DFT results

When Ti grain-boundary diffusion in the (11-23)[1-100] symmetric tilt GB of HCP Ru is calculated with DFT-r2SCAN (remark: this method missed its lab check; may depend on the cell's width), the activation energy for migration of the Ti interstitial or interstitialcy along [11-2-2] is 0.94 eV.